First-principles data

Task: estimate the HSE06 result for P on Ga's site in zinc-blende GaP (F-43m) (charge +1, spin 1/2, about C3v symmetry, nucleus: Ga with 4 P at 2.34 to 2.39 Å, 6.14 Å from the atom with the most spin, mean of 3 alike).
Answer: net spin on the atom (in its Voronoi cell) 0.014 electrons, net s spin on the atom (in its PAW sphere) 0.003 electrons, net p spin on the atom (in its PAW sphere) 0.003 electrons and net d spin on the atom (in its PAW sphere) 0.004 electrons

Task: estimate the r²SCAN on HSE06 geometries result for Hf-site Ti complexed with Hf-site Y (Ti_Hf–Y_Hf) in ferroelectric orthorhombic HfO₂ (charge 0, spin 1/2, about C1 symmetry, nucleus: Hf with 7 O at 2.08 to 2.20 Å, 2.13 Å from the atom with the most spin) (remark: a lower, rearranged state exists; the electron may be partly the host's own).
Answer: net spin on the atom (in its Voronoi cell) -0.008 electrons

Task: estimate the HSE06 result for a substitutional Au impurity complexed with interstitial Mn (Au_Si–Mnᵢ) in Si (charge -1, spin 5/2, about C3v symmetry, nucleus: Si with 4 Si at 2.32 to 2.36 Å, 4.82 Å from the atom with the most spin, mean of 3 alike) (remark: sensitive to the k-mesh).
Answer: net spin on the atom (in its Voronoi cell) 0.033 electrons, net s spin on the atom (in its PAW sphere) 0.005 electrons, net p spin on the atom (in its PAW sphere) 0.012 electrons and net d spin on the atom (in its PAW sphere) 0.001 electrons

Q: What does DD-PBE0 on HSE06 geometries give for B-site Mn (Mn_B) in c-BN (charge +2, spin 1, about Td symmetry, nucleus: Mn with 4 N at 1.73 Å, part of the defect and with the most spin)?
A: The net spin on the atom (in its Voronoi cell) is 2.194 electrons.

Q: What does r²SCAN on HSE06 geometries give for Ga on Si's site next to Ga on Si's site in zinc-blende SiGe (F-43m) (an ordered alloy, charge -1, spin 1/2, about C2v symmetry, nucleus: Si with 4 Ge at 2.40 Å, 9.92 Å from the atom with the most spin, mean of 2 alike) (remark: the cell is far too small for this state)?
A: The net spin on the atom (in its Voronoi cell) is 0.011 electrons.

Task: estimate the DD-PBE0 on HSE06 geometries result for O-site C complexed with Al-site Mg (C_O–Mg_Al) in alpha-Al₂O₃ (charge 0, spin 1/2, about C1 symmetry, nucleus: Al with 6 O at 1.83 to 1.98 Å, 2.88 Å from the atom with the most spin).
Answer: net spin on the atom (in its Voronoi cell) 0.006 electrons

Q: What does PBEsol on HSE06 geometries give for As-site S complexed with interstitial H (S_As–Hᵢ) in GaAs (charge +1, spin 1/2, about C3v symmetry, nucleus: Ga with 1 H at 1.76 Å and 3 As at 2.42 Å, 3.36 Å from the atom with the most spin) (remark: this charge is never the stable one)?
A: The net spin on the atom (in its Voronoi cell) is 0.145 electrons.

Q: What does PBEsol on HSE06 geometries give for O-site N complexed with Hf-site Y (N_O–Y_Hf) in ordered Hf₀.₅Zr₀.₅O₂ (Pc, #7) (polar orthorhombic phase, Hf and Zr in alternate (001) planes, charge +3, spin 1/2, on the O site with 2 Hf and 1 Zr at a mean 2.11 Å, about C1 symmetry, nucleus: Hf with 7 O at 2.07 to 2.34 Å, 3.19 Å from the atom with the most spin)?
A: The net spin on the atom (in its Voronoi cell) is 0.009 electrons.

Q: What does DD-PBE0 on HSE06 geometries give for Sb on N's site in wurtzite AlN (P63mc) (charge -1, spin 1/2, about Cs symmetry, nucleus: Al with 4 N at 1.86 to 1.90 Å, 4.92 Å from the atom with the most spin, mean of 2 alike)?
A: The net spin on the atom (in its Voronoi cell) is 0.011 electrons.

Task: estimate the HSE06 result for La-site Ni (Ni_La) in hexagonal La₂O₃ (P3̄m1, #164) (charge 0, spin 3/2, about C3v symmetry, nucleus: La with 7 O at 2.34 to 2.74 Å, 3.34 Å from the atom with the most spin, mean of 3 alike).
Answer: net spin on the atom (in its Voronoi cell) -0.002 electrons and net d spin on the atom (in its PAW sphere) -0.002 electrons

Task: estimate the DD-PBE0 on HSE06 geometries result for Sn-site Ga complexed with Sn-site Ga (Ga_Sn–Ga_Sn) in rutile SnO₂ (P4₂/mnm, #136) (charge -1, spin 1/2, about Cs symmetry, nucleus: Sn with 6 O at 2.05 to 2.09 Å, 3.76 Å from the atom with the most spin).
Answer: net spin on the atom (in its Voronoi cell) 0.000 electrons

Q: What does PBEsol on HSE06 geometries give for Ga-site Mg complexed with Ga-site Mn (Mg_Ga–Mn_Ga) in GaN (charge 0, spin 3/2, about Cs symmetry, nucleus: Mn with 4 N at 1.81 to 1.94 Å, part of the defect and with the most spin)?
A: The net spin on the atom (in its Voronoi cell) is 2.682 electrons.

Q: What does HSE06 give for Si-site Mg complexed with interstitial K (Mg_Si–Kᵢ) in α-quartz SiO₂ (P3₂21, #154) (charge 0, spin 1/2, about C1 symmetry, nucleus: Si with 4 O at 1.60 to 1.63 Å, 1.63 Å from the atom with the most spin) (remark: HSE06, which gave the structure, may spread the hole too far)?
A: The net spin on the atom (in its Voronoi cell) is -0.003 electrons, the net s spin on the atom (in its PAW sphere) is -0.003 electrons, the net p spin on the atom (in its PAW sphere) is -0.006 electrons and the net d spin on the atom (in its PAW sphere) is 0.002 electrons.

Q: What does PBEsol on HSE06 geometries give for Y-site Zr complexed with Y-site Zr (Zr_Y–Zr_Y) in cubic Y₂O₃ (Ia3̄, #206) (charge -1, spin 1/2, on the Y site with 6 O at a mean 2.28 Å and the Y site with 6 O at a mean 2.28 Å, about C1 symmetry, nucleus: Zr with 6 O at 2.16 to 2.26 Å, part of the defect and with the most spin)?
A: The net spin on the atom (in its Voronoi cell) is 0.392 electrons.

Task: estimate the PBEsol on HSE06 geometries result for interstitial Ag in 4H-SiC (P63mc) (4H polytype, charge 0, spin 1/2, about Cs symmetry, nucleus: Ag with 5 C at 2.00 to 2.44 Å and 5 Si at 2.15 to 2.46 Å, part of the defect, 2.15 Å from the atom with the most spin) (remark: this charge is never the stable one).
Answer: net spin on the atom (in its Voronoi cell) 0.019 electrons

Task: estimate the DD-PBE0 on HSE06 geometries result for C on O's site next to C on O's site in monoclinic ZrO2 (P21/c) (charge +1, spin 1/2, on the O site with 3 Zr at a mean 2.09 Å and the O site with 3 Zr at a mean 2.09 Å, about C1 symmetry, nucleus: Zr with 6 O at 2.06 to 2.22 Å and 1 C at 2.38 Å, 2.38 Å from the atom with the most spin).
Answer: net spin on the atom (in its Voronoi cell) 0.055 electrons

Task: estimate the HSE06 result for a substitutional Ta impurity (Ta_Ge) in Ge (at the measured lattice, charge -1, spin 1, about Td symmetry, nucleus: Ge with 4 Ge at 2.44 to 2.45 Å, 4.03 Å from the atom with the most spin, mean of 12 alike).
Answer: net spin on the atom (in its Voronoi cell) 0.015 electrons, net s spin on the atom (in its PAW sphere) 0.006 electrons and net p spin on the atom (in its PAW sphere) 0.005 electrons

Task: estimate the r²SCAN on HSE06 geometries result for Si-site Bi (Bi_Si) in sinoite (Si₂N₂O) (charge 0, spin 1/2, about C1 symmetry, nucleus: Bi with 1 O at 2.10 Å and 3 N at 2.10 to 2.12 Å, part of the defect, 2.1 Å from the atom with the most spin).
Answer: net spin on the atom (in its Voronoi cell) 0.216 electrons

Task: estimate the DD-PBE0 on HSE06 geometries result for Ge-site Rh (Rh_Ge) in tetragonal GeO₂ (charge 0, spin 1/2, about D2h symmetry, nucleus: Rh with 6 O at 1.93 to 1.95 Å, part of the defect and with the most spin).
Answer: net spin on the atom (in its Voronoi cell) 0.692 electrons

Q: What does r²SCAN on HSE06 geometries give for P-site Se complexed with a P vacancy (Se_P–V_P) in InP (charge +1, spin 1/2, about C1 symmetry, nucleus: In with 3 P at 2.56 to 2.62 Å and 1 In at 3.29 Å, 4.1 Å from the atom with the most spin) (remark: this charge is never the stable one)?
A: The net spin on the atom (in its Voronoi cell) is 0.185 electrons.

Q: What does r²SCAN on HSE06 geometries give for Hf-site La complexed with Hf-site Y (La_Hf–Y_Hf) in zircon-type HfSiO₄ (charge 0, spin 1, about C1 symmetry, nucleus: La with 8 O at 2.29 to 2.48 Å, part of the defect, 4.84 Å from the atom with the most spin) (remark: the defect's images may have set the spin's place)?
A: The net spin on the atom (in its Voronoi cell) is 0.021 electrons.

Task: estimate the r²SCAN on HSE06 geometries result for Ga-site Bi (Bi_Ga) in β-Ga₂O₃ (charge +1, spin 1/2, on the Ga site with 6 O at a mean 2.00 Å, about Cs symmetry, nucleus: Bi with 6 O at 2.14 to 2.25 Å, part of the defect and with the most spin).
Answer: net spin on the atom (in its Voronoi cell) 0.204 electrons